DFT results

- Ag3Sb (Pmmn): r2SCAN density 9.50 g/cc, formation energy with respect to competing phases 44 meV atom⁻¹, cohesion energy 2.74 eV per atom, DOS at EF 0.20 per eV per atom [experimental value: Ag3Sb (dyscrasite): density = 9.74 g/cm³ (natural mineral)]
- ReTeSe (P-1): r2SCAN+rVV10 density 9.30 g/cc, cohesion energy 4.70 eV per atom
- V5O9 (C2/m): r2SCAN density 4.29 g/cc, formation energy with respect to competing phases 88 meV atom⁻¹, cohesion energy 6.08 eV per atom, DOS at EF 0.34 per eV per atom
- Mg12Zn3TcTe16 (I-43m): r2SCAN shear modulus G 14 GPa, modulus of elasticity in tension 39 GPa
- GeP2N4 (011) surface (Pna21): r2SCAN+rVV10 surface energy 1.37 J m-2
- ScHf5O11(OH) (P21/c): r2SCAN density 8.97 g/cc, formation energy with respect to competing phases 13 meV atom⁻¹, cohesion energy 7.38 eV per atom
- Lu6Nb3C8 (P-31m), pair: Lu Nb: a learned potential lowest energy to swap two atoms with a machine-learned force field (MLFF-optimized cells, not reoptimized by DFT) -0.09 eV, machine-learned potential energy difference, lowest competing ordering minus the given structure, in cells relaxed by that potential and not by DFT (smallest cells, or any size if clearly below that structure) -37 meV atom⁻¹
- bixbyite Sc2O3 (111) surface: r2SCAN+rVV10 electron affinity χ from a semilocal functional 2.36 eV, VBM depth below vacuum (semi-local functional) 6.80 eV
- Li4V2O7 (P212121): r2SCAN electron self-trapping energy 1.01 eV, depth of the electron polaron state below the conduction band minimum 2.18 eV, electron self-trapping energy at a metal or metalloid site 1.01 eV
- Ta2VB4 (Immm), (001) surface: r2SCAN surface energy 3.76 J m-2
- MnPt (001) surface (Pnma): r2SCAN workfunction 4.44 eV
- LuBiO4 (P2/c): r2SCAN volume 12.6 A^3/atom
- La2MgPdO6 (P21/c): HSE06 calculated lowest direct bandgap 3.42 eV, calculated band-gap energy (incl. SOC) 3.38 eV
- Ni2SeS (10-10) surface (R3m), slab: large: the study of adsorption in BEEF-vdW (on RPBE's structures) BEEF-vdW ensemble uncertainty in the H adsorption energy 0.15 eV, BEEF-vdW ensemble uncertainty in the S adsorption energy 0.11 eV, BEEF-vdW ensemble uncertainty in the adsorption energy difference between H and S 0.20 eV
- Sr2CuTeF3 (P4/nmm): HSE06 calculated lowest direct bandgap 2.76 eV
- Co2IrPt2 (R-3m): r2SCAN total magnetic moment per atom 0.00 μB/atom